First-principles data

Q: What does DFT-LDA give for rhombohedral CSi<sub>3</sub> in R-3m?
A: The density is 2.742 g cm⁻³, the average nearest-neighbour interatomic distance is 1.895 Å, the lattice parameter along the a axis is 6.956 Å, the length of lattice vector c is 8.347 Å and the ⟨d⟩ from the C site to its 4 NNs is 1.895 Å.

Task: estimate the GGA-PBEsol result for orthorhombic MnAu<sub>3</sub> in Cmmm (remark: not the ground state).
Answer: density 16.28 g cm⁻³, average nearest-neighbour interatomic distance 2.824 Å, lattice parameter along the a axis 5.656 Å, unit cell dimension b 7.656 Å, length of lattice vector c 3.042 Å and ⟨d⟩ from the Au site to its 12 NNs 2.861 Å

Task: estimate the r²SCAN result for tetragonal MgHgZn<sub>2</sub>Te<sub>4</sub> in P-4m2.
Answer: density 5.706 g cm⁻³, average nearest-neighbour interatomic distance 2.702 Å, lattice parameter along the a axis 4.453 Å, length of lattice vector c 12.71 Å and ⟨d⟩ from the Hg site to its 4 NNs 2.824 Å

Q: What does GGA-PBE give for orthorhombic Fe<sub>2</sub>PdNiB<sub>2</sub> in Fmm2?
A: The density is 8.379 g cm⁻³, the average nearest-neighbour interatomic distance is 2.197 Å, the lattice parameter along the a axis is 4.373 Å, the unit cell dimension b is 7.300 Å, the length of lattice vector c is 7.410 Å and the ⟨d⟩ from the Pd site to its 15 NNs is 2.571 Å.

Q: What does GGA-PBE give for tetragonal V<sub>2</sub>O<sub>5</sub> (vanadium pentoxide) in I4/mmm?
A: The density is 2.772 g cm⁻³, the average nearest-neighbour interatomic distance is 1.790 Å, the lattice parameter along the a axis is 4.975 Å, the length of lattice vector c is 8.804 Å and the ⟨d⟩ from the V site to its 5 NNs is 1.803 Å.
As measured, V2O5 (orthorhombic, Pmmn) has a density of 3.35 g/cm³ (theoretical density).

Task: estimate the GGA-PBEsol result for Al (aluminum).
Answer: density 2.763 g cm⁻³, average nearest-neighbour interatomic distance 2.841 Å, lattice parameter along the a axis 4.018 Å and ⟨d⟩ from the Al site to its 12 NNs 2.841 Å
In experiments on it, the density is 2.7 g/cm³ (fcc) and a = 4.05 Å (fcc, 298 K, X-ray diffraction).

Task: estimate the GGA-PBEsol result for hexagonal TaW<sub>2</sub>B<sub>6</sub> in P6/mmm.
Answer: density 12.83 g cm⁻³, average nearest-neighbour interatomic distance 1.969 Å, lattice parameter along the a axis 3.055 Å, length of lattice vector c 9.824 Å and ⟨d⟩ from the W site to its 12 NNs 2.406 Å

Q: What does GGA-PBE give for In in Pm-3m?
A: The density is 6.595 g cm⁻³, the average nearest-neighbour interatomic distance is 3.069 Å, the lattice parameter along the a axis is 3.069 Å and the ⟨d⟩ from the In site to its 6 NNs is 3.069 Å.
Experimentally, In (A6, I4/mmm) has a density of 7.31 g/cm³ (298 K).

Task: estimate the GGA-PBEsol result for CdZnO2 in P1.
Answer: density 6.266 g cm⁻³ and average nearest-neighbour interatomic distance 2.025 Å

Q: What does GGA-PBE give for tetragonal ordered Sn<sub>0.2</sub>Ge<sub>0.8</sub>Te in I4/mmm?
A: The density is 6.112 g cm⁻³, the average nearest-neighbour interatomic distance is 2.978 Å, the lattice parameter along the a axis is 4.319 Å, the length of lattice vector c is 30.50 Å and the ⟨d⟩ from the Te site to its 6 NNs is 3.053 Å.

Q: What does GGA-PBEsol give for tetragonal Sr<sub>2</sub>AlBiO<sub>6</sub> in P4/mmm?
A: The density is 6.518 g cm⁻³, the average nearest-neighbour interatomic distance is 2.106 Å, the lattice parameter along the a axis is 4.029 Å, the length of lattice vector c is 7.961 Å and the ⟨d⟩ from the Bi site to its 6 NNs is 2.033 Å.

Task: estimate the r²SCAN result for monoclinic TaZrTi<sub>2</sub>N<sub>4</sub> in C2/m.
Answer: density 8.440 g cm⁻³, average nearest-neighbour interatomic distance 2.131 Å, lattice parameter along the a axis 10.24 Å, unit cell dimension b 3.083 Å, length of lattice vector c 5.367 Å and interaxial angle β in the conventional cell 100.1 °